## Al3B2Sb5 (I-4m2), -4.5% (001) biaxial strain, out-of-plane dimension fixed
hybrid DFT (HSE06) results
avg. NN distance r_NN: 2.416 Å
min. B–1NN distance: 2.289 Å
d_max from B to its first coordination shell: 2.298 Å

## MnSmGe (P4/nmm), using the SmMnSi cell parameters
DFT (PBEsol) results
avg. NN distance r_NN: 2.611 Å
average nearest-neighbor distance at the 4-coordinate Ge site: 2.433 Å

## orthorhombic beryllium silicon nitride, -1.5% (010) biaxial strain, out-of-plane dimension fixed
hybrid DFT (HSE06) results
avg. NN distance r_NN: 1.724 Å
min. Si–1NN distance: 1.717 Å
d_max from Si to its first coordination shell: 1.732 Å

## CuNiAl12 (R-3), -1.5% uniaxial strain along [11-20], other dimensions held
DFT (r2SCAN) results
avg. NN distance r_NN: 2.688 Å
min. Cu–1NN distance: 2.710 Å
d_max from Cu to its first coordination shell: 2.779 Å

## Nb4Ti (C2/m), uniaxial strain ∥ [100]: +1.6%, transverse dimensions constant
DFT (r2SCAN) results
avg. NN distance r_NN: 2.821 Å
min. Ti–1NN distance: 2.821 Å
d_max from Ti to its first coordination shell: 3.309 Å

## Fe5Ir4 (I4/mmm), +2.4% shear strain between [110] and [001]
DFT (PBEsol) results
remark: not the ground state
avg. NN distance r_NN: 2.525 Å
min. Fe–1NN distance: 2.495 Å
d_max from Fe to its first coordination shell: 2.637 Å

## Zr3V (Cmcm), on the lattice of Nb3V
DFT (r2SCAN) results
avg. NN distance r_NN: 2.668 Å
average nearest-neighbor distance at the 14-coordinate Zr site: 3.014 Å

## CaNiO (P42/mmc), on the lattice of CaNiN
DFT (r2SCAN) results
avg. NN distance r_NN: 2.006 Å
average nearest-neighbor distance at the 2-coordinate O site: 1.762 Å